* CuIr4RuW2 (space group P3m1): DFT (PBEsol) (remark: without LO-TO splitting) top zone-centre optical mode 235 cm-1
* O6SrW2 (space group C2/m): DFT-LDA (remark: without LO-TO splitting) top zone-centre optical mode 784 cm-1
* Rb2ZnGe (space group Cmcm): PET-OMAD-S+D3(BJ) (machine-learned potential) (remark: without LO-TO splitting) top zone-centre optical mode 282 cm-1
* Au2In (space group Cmc21): DFT (PBEsol) (remark: without LO-TO splitting) top zone-centre optical mode 151 cm-1